First-principles data

| compound | system | method | remark | result |
|---|---|---|---|---|
| a-InGaO (In:Ga = 1:1) | O atom (bonded to 3 In; 2.95 Å from the defect) at an O vacancy (charge 0; the missing O was bonded to 1 In and 2 Ga; nearest metals In at 1.3 Å, Ga at 1.6 Å, In at 3.5 Å, Ga at 3.5 Å and Ga at 3.5 Å) | DFT-r2SCAN | not checked against measurements; a learned potential made the glass; includes a lasting rearrangement of the glass; with the core hole its sign may differ | initial-state O 1s core-level binding energy shift relative to the O average in the defect-free film -0.37 eV; initial-state O 1s core-level shift (CLS) from the same atom's binding energy in the pristine structure 0.02 eV |
| bare rutile SnO2(110) | ordered monolayer of the phosphonic acid C7H9O3P (R-PO(OH)2 → RPO3H* + H*, R = benzyl, H* on a surface anion), 4.66 molecules per nm², 2 per cell | BEEF-vdW on rev-vdW-DF2 geometries | not checked against measurements; sensitive to the slab's thickness; not every molecule is bonded to the surface; a proton has passed between the heads, so the equation gives their average form | monolayer formation energy per molecule from the uncoated substrate and the vapor (negative values favorable) -2.22 eV |
| the reaction Ni(CH2CHCH2)(Cp)* → Ni(CH2CHCH2)* + (Cp)* on Si-terminated NiSi2(111) precovered with 2.6 N(CH3)2 per nm² | 1.15 nm² cell | r²SCAN+rVV10//rev-vdW-DF2 | the same calculation in rev-vdW-DF2 missed its lab check on clean surfaces' barriers | barrier height from the adsorbed reactant to the transition state 0.67 eV; transition-state energy referenced to the vapour-phase reactant -0.78 eV |
| alpha-NbO2 | oxygen-site phosphorus, 16f Wyckoff site, 3 Nb neighbours, mean distance 2.04 Å | DD-RSH-CAM | a charge may not be stable; this method missed its lab check | (+1/0) defect level above the top of the valence band 0.99 eV; (+1/0) defect level below the bottom of the conduction band 0.54 eV; (0/−1) defect level above the top of the valence band 1.15 eV; (0/−1) defect level below the bottom of the conduction band 0.38 eV |
| cleavage of the Si–Si bond in the Si cluster model Si(SiH3)F2-SiH3 by aqueous F⁻ | 1 extra explicit H2O, etchant concentration 1 mol/L, stepwise via adduct | ωB97M-V/C-PCM//B3LYP-D4 | this method missed its lab check; the change with temperature is unreliable; rough, as its top isn't a saddle; with so few waters the barrier may be far off | decadic logarithm of the Eyring–Polanyi rate per bond in s⁻¹ at 80 °C with etchant at 1 mol dm⁻³ 3.8 |
| gas-phase protolysis Ru(acac)3 + HI → Ru(acac)2I + Hacac | Hacac: acetylacetone (enol), acac: acetylacetonate | ωB97M-V//ωB97X-D3(BJ) | this method missed its lab check on transition metals' reaction enthalpies | enthalpy of reaction at 298 K 47.7 kJ mol⁻¹; ΔG of reaction at 100 °C and 1 bar 28.4 kJ mol⁻¹; ΔG of reaction at 200 °C and 1 bar 23.0 kJ mol⁻¹; ΔG of reaction at 300 °C and 1 bar 17.8 kJ mol⁻¹; ΔG of reaction at 400 °C and 1 bar 12.6 kJ mol⁻¹ |
| bare monoclinic HfO2(001) | B atom (in BF2; bonded to 2 F, and to 2 O of the surface) of reacted BF3 (split into BF2 (on Hf and O) and F (on Hf)), coverage 0.95 per nm² | PBEsol ΔSCF on r²SCAN+rVV10 geometries | not checked against measurements; the surface is metastable, as it has a lower form; other products may be lower | B 1s BE shift from B with 3 bonded F neighbors in BF3 vapor -3.59 eV |
| cleavage of the Si–O bond by H3PO4 in water for the Si(OH)2F-OSiH3 cluster model of SiO2 | etchant at 1 mol/L, no additional explicit waters, associative path | DLPNO-CCSD(T)/CBS//B3LYP-D4 plus ωB97M-V/SMD solvation | this method missed its lab check | ΔG‡ at 25 °C (maximum rise in G from the reactants or any prior minimum) 67.4 kJ mol⁻¹; decadic logarithm of the Eyring–Polanyi rate per bond in s⁻¹ at 25 °C with etchant at 1 mol dm⁻³ 1.0 |